First-principles data

When HfO2 in the tetragonal P42/nmc structure with B replacing 12.5% of the cations, charge-balanced by vacancies on 3.12% of the O sites (fully relaxed Hf28B4O62 supercell, one special quasi-random structure) is calculated with r2SCAN+rVV10 (remark: the tetragonal cell is distorted, and is tetragonal only on average), the cell volume normalised by the number of cation sites is 32.24 Å3.